compound	symmetry	case	functional	remark	result
Al(CH3CH(CH2)CH3)(EtCp) adsorbed on Al/Ir-terminated IrAl(110)	-	-	RPBE//rev-vdW-DF2	the same calculation in rev-vdW-DF2 missed its lab check	formation energy, ΔE_form, using solid Al, CH₄ gas and H₂ gas as references 9.85 eV
CH₃OH/W(110)	-	-	detailed balance with unit sticking on optB88-vdW//rev-vdW-DF2	the same calculation in rev-vdW-DF2 missed its lab check on binding energies	log10(k_des/s⁻¹) at 200 °C 7.0; log10(k_des/s⁻¹) at 300 °C 8.5; log10(k_des/s⁻¹) at 400 °C 9.6
3R-MoS₂	R3m	Clᵢ	r²SCAN+rVV10 with HSE06 band edges	a lower state may be missing	maximum stable charge state 1 e; minimum stable charge state -1 e
zinc blende AlN with Ga on 8.33% of the cation sites	-	stress-free, one quasi-random Al44Ga4N48 cell	r2SCAN meta-GGA	not checked against measurements	ΔE relative to wurtzite 43.2 meV per formula unit
the gas-phase dissociative ionization e⁻ + CH3CO → CH2=C=O + H⁺ + 2 e⁻	-	parent molecule: acetyl radical	B2GP-PLYP-D3(BJ)//ωB97X-D3(BJ)	not checked against measurements	thermochemical onset at 0 K 15.33 eV
Rh	Fm-3m	Mo on Rh's site at the top of the slip by 1/6[11-2] on (111)	r2SCAN meta-GGA	not checked against measurements	segregation energy at the site closest to the fault plane (negative = bound) 0.062 eV; ΔE_seg (most favorable site near the fault, negative = segregation favored) -0.131 eV; Δγ per 1% of sites (dilute random solution estimate) -3.4 mJ/m²
gaseous LuF3	-	name: lutetium trifluoride	ωB97M-V//ωB97X-D3(BJ)	not checked against measurements	adiabatic ionization energy (AIE) 12.51 eV; vertical first electron affinity 0.86 eV; adiabatic electron affinity E_ea 1.12 eV; anion VDE 1.31 eV
β-Si3N4(0001) with 6.0 OH and 6.0 NH per nm², carrying the product of O-H* + MoO2(acac)2 → O-MoO2(acac)* + Hacac	-	reaction MoO2(acac)* + H2 → MoHO(OH)(acac)*, 1.50 nm² cell, gas at 10 Pa	transition-state theory on rev-vdW-DF2//r²SCAN+rVV10	not checked against measurements; the slab has a lower form; with estimated vibrations	log10 of the first-order rate constant for reaction of the adsorbed species, in s⁻¹, at 250 °C -4.7
alpha-cristobalite SiO₂ (101) surface carrying 4.9 × 10¹⁴ single silanols/cm²	-	band of the O-H stretch of weakly hydrogen-bonded OH bonded to Si (2 modes per cell) at the reacting site after the step O-H* + SiPh(OMe)3 → O-SiPh(OMe)2* + MeOH, 1.6 nm² cell	r²SCAN+rVV10	the product may have lower forms	average length of the bonds undergoing the stretching vibration 0.966 Å; Cartesian spring constant between the bonded atoms along the internuclear axis 48.1 eV/Å²; hydrogen-bonded H···O separation 2.44 Å
wurtzite-structure AlN containing 8.33 at.% zinc and 8.33 at.% titanium relative to total cations	-	(0001) film at -1% biaxial strain, one quasi-random Al40Zn4Ti4N48 cell	DFT (PBEsol)	the same calculation in r2SCAN+rVV10 missed its lab check	square of the thickness-mode electromechanical coupling factor k_t 6.7 %
a 6-atom Cu cluster on monolayer 1T-SnS2	-	unreacted with the surface	HSE06+D3(BJ)//r²SCAN+rVV10	the same calculation in r2SCAN+rVV10 missed its lab check; a larger cell may hold a lower, longer shape; rests on an intact structure that is metastable against reacting with the surface; the flat form isn't level	energy of the heaped or upright form less the flat-lying form -0.65 eV
a free-standing (101) film of 8 cation layers cut from polar orthorhombic (Pca21) HfO2	-	polar axis c, at +3% biaxial strain, with 1 × (OH⁻ added on the positive face and H⁺ added on the negative face) per 39 Å² cell	r²SCAN+rVV10	not checked against measurements	polar displacement at the film centre normalised to bulk, projected on the bulk polarisation direction 106 %; magnitude of the in-plane cation off-centering relative to the anions at the slab center 0.178 Å; cation off-centering with respect to the anion sublattice in the middle of the film, toward the positive face 0.204 Å